DFT results

- GdYSiO5 (P2_1/c, monoclinic): r²SCAN+U ΔSCF Stokes shift energy of trivalent cerium 0.71 eV
- Ba4Sm2Cu5SbO14 (P4/mbm), interstitial O: r²SCAN (remark: 4f moments left out) E_b of one added O atom 1.15 eV, relaxation volume of one O interstitial -0.1 Å³, net cell magnetic moment change ΔM for one added O atom 0.00 μB, magnitude of the relaxation volume of a single O interstitial 0.1 Å³